- the reaction Si2H6* → SiH3SiH2* + H* on Rh(111) precovered with 6.0 Cl per nm², 1.01 nm² cell: RPBE//rev-vdW-DF2 (remark: a bond is so stretched that an adsorbate may be little more than its pieces; an adsorbed state may be short-lived; the saddle has no imaginary mode on a rigid slab; the saddle is mainly another motion than the bond's breaking) transition-state energy relative to the separately adsorbed products 2.12 eV
- non-crystalline HfO2 with 6.7 surface OH groups per square nanometer, reaction [C5H13O2Si]* + Ru(tmm)(CO)3 → [C5H13O2Si]Ru(tmm)(CO)2* + CO (Ru(tmm)(CO)3 = tricarbonyl(trimethylenemethane)ruthenium) at a full inhibitor layer of trimethoxy(propyl)silane (bound by Si(nPr)(OMe)3 + H* → SiC5H13O2* + CH4O; 2.5 per nm²), less one molecule per cell,, cell footprint 1.19 nm²: optB88-vdW//r2SCAN+rVV10 (remark: not checked against measurements; an unconfirmed saddle; one patch of a glass that a learned potential made) ΔE‡ relative to the separated reactants 0.92 eV, activation energy from the adsorbed state 1.83 eV
- CHCHCHCHCO adsorbed on Co(0001): rev-vdW-DF2 Bader net charge Q_ads -1.18 e, adsorbate-induced work function change, one adsorbate per 0.85 nm² -0.72 eV, highest harmonic wavenumber of the adsorbate 3070 cm⁻¹
- gaseous i-C3F7, name: heptafluoroisopropyl radical: ωB97M-V//ωB97X-D3(BJ) (remark: not checked against measurements) vertical ionization energy 10.76 eV, vertical first electron affinity 1.60 eV, anion vertical electron detachment energy (VEDE) 3.39 eV
- gaseous InH2Ph, name: dihydrido(phenyl)indium: r2SCAN-D4//ωB97X-D3(BJ) (remark: not checked against measurements) vertical ionization energy 8.97 eV, IE_ad 8.23 eV, vertical first electron affinity 0.56 eV, adiabatic EA 0.80 eV, anion vertical electron detachment energy (VEDE) 1.42 eV
- SiHMe3 adsorbed on bare Ir(111), coverage 0.98 per nm², intact: r2SCAN+rVV10 (remark: at best metastable, as a reacted form is lower in r2SCAN+rVV10) E_def,surf 0.00 eV, adsorbate preparation energy 0.01 eV, interaction energy of the strained adsorbate and surface in the distortion/interaction analysis -0.55 eV, non-local van der Waals contribution to the adsorption energy -0.42 eV
- β-Si3N4(0001) with 6.0 NH2 and 6.0 NH per nm², band of the N-H stretch of weakly hydrogen-bonded NH bonded to two Si (one mode per cell) at the reacting site before the step N-HfCl3* + NH3 → N-HfCl2(NH2)* + HCl (earlier: HfCl4 binds at N-H and loses Cl as HCl), 1.5 nm² cell: rev-vdW-DF2 (remark: not checked against measurements) IR intensity per cell from the dynamic dipole normal to the surface 11 km/mol
- YCoC2 (space group Amm2, no. 38), crystal structure from r²SCAN, cell edges a, b, c in order of increasing length: r2SCAN specific Sharvin conductance, (111) plane 0.282 ×10¹⁵ S/m²
- monoclinic ZrO2 (space group P21/c), S on O's site, in its lowest form at each charge: DD-r2SCAN (remark: not checked against measurements) V_rel (q = +2, E_F = VBM) 5.6 Å3, relaxation volume at charge +2, Fermi level at the bottom of the conduction band 6.2 Å3, ∂E^f/∂ε_biax, (001) plane, tensile ε > 0, q = +2, E_F = VBM -186 meV/%, dE^f/dε under [100] uniaxial tension, charge state +2, E_F = E_V 7 meV/%
- gas-phase reaction Mo(C4H6)(CO)4 → Mo(CO)4 + butadiene, C4H6: butadiene: a collision-limit estimate on ωB97M-V//PBE0-D3(BJ) (remark: not checked against measurements) log10 of an upper bound on the high-pressure rate constant in s⁻¹ at 200 °C -3.5, log10 of an upper bound on the high-pressure rate constant in s⁻¹ at 300 °C 0.5, log10 of an upper bound on the high-pressure rate constant in s⁻¹ at 400 °C 3.4
- amorphous InGaZnO4, In atom (neighbours O at 2.04, 2.14, 2.19 and 2.19 Å; nearest metal Zn at 3.13 Å; 1.96 Å from the defect) with the most spin in its sphere at an O vacancy (charge +1; the missing O was bonded to 3 In and 1 Zn; nearest metals Zn at 1.8 Å, In at 2.0 Å, In at 2.3 Å, In at 2.5 Å and Ga at 3.6 Å): HSE06 on r2SCAN geometries (remark: not checked against measurements; a learned potential made the glass; this method's Ga and In couplings were 30 to 70% too small in two measured radicals; the isotropic part lacks core polarization; this form is never the stable one in HSE06) isotropic hyperfine constant A_iso of ¹¹⁵In 1150 MHz, ¹¹⁵In hyperfine interaction along the principal axis of weakest coupling 1101 MHz, ¹¹⁵In HFCC (intermediate-magnitude principal component) 1103 MHz, ¹¹⁵In hyperfine interaction along the principal axis of strongest coupling 1246 MHz
- CH on Se's site in free-standing monolayer 1T-PtSe2: HSE06 (remark: such sites, shapes and spins missed their lab check) total magnetic moment (spin only) in charge state +1 0.0 Bohr magnetons, total magnetic moment (spin only) in charge state 0 1 Bohr magnetons, total magnetic moment (spin only) in charge state -1 0.0 Bohr magnetons
- elementary step CH3CC(O)CHC* + * → CH3C* + CCHCO* on Ru(0001): RPBE//rev-vdW-DF2 (remark: not checked against measurements) Δ_rE for separately adsorbed species -0.71 eV
- an isolated pair of neutral B and Fe atoms, lowest electronic state found, head-on collision, by centre-of-mass energy: scalar-relativistic ωB97M-V (remark: not checked against measurements) distance of closest approach r_0 at E = 1000 eV 0.3129 Å, distance of closest approach r_0 at E = 3000 eV 0.1919 Å
- wurtzite AlN (space group P63mc), N on Al's site, charge +1, spin 1/2, about Cs symmetry, nucleus: Al with 4 N at 1.86 to 1.98 Å, 2.85 Å from the atom with the most spin, mean of 2 alike: HSE06 (remark: the isotropic part lacks core polarization) a_iso(²⁷Al) 5.94 MHz, axial hyperfine coupling constant b of ²⁷Al with A∥ = a + 2b 1.51 MHz
- pre-reaction complex of the gas-phase oxidative addition W(CO)5 + CH3CH2I → W(C2H5)I(CO)5, singlet spin state: PW6B95-D3(BJ)//ωB97X-D3(BJ) (remark: not checked against measurements) relative enthalpy ΔH at 298 K (isolated reactants taken as zero) -107.9 kJ/mol